[DFT-r2SCAN] SnIn3Ag8 (space group R3m, no. 160): density = 9.119 g/cm³, mean distance to the nearest neighbour = 2.916 Å, lattice constant a = 5.555 Å, lattice constant c = 27.11 Å, mean distance from the Ag site to its 6 nearest neighbours = 2.774 Å
[DFT-HSE06] Si2C3 (space group C2/m, no. 12), ε_[100] = +2%, uniaxial: computed smallest direct gap = 2.705 eV
[DFT-PBEsol] ZnPb2STe2 (space group I4/mmm, no. 139), cell parameters taken from Pb2CdSTe2: computed band gap = 0.0 eV
[DFT (LDA)] Hf2CN4 (space group P-3m1, no. 164), +3% biaxial strain in (0001), no Poisson relaxation: hole mass (harmonic mean over directions) = 1.078 m_e, energy relative to the unstrained cell = 24.76 meV/atom, mean in-plane stress, positive in tension = 11.16 GPa
[DFT-r2SCAN] Zn3HgSe2Te2 (space group R3m, no. 160): lattice constant a = 4.239 Å, lattice constant c = 42.01 Å, density = 6.171 g/cm³, mean distance to the nearest neighbour = 2.554 Å
[PET-OMat-S (machine-learned potential)] Mo8V3Ti (space group P-4m2, no. 115): formation energy = 0.3 eV per atom
[DFT-PBEsol] Al4AuGdGe2 (space group R-3m, no. 166): volume = 20 Å³ per atom
[WC] InKCs2Cl4 (space group Cm, no. 8): electron effective mass = 0.81 electron masses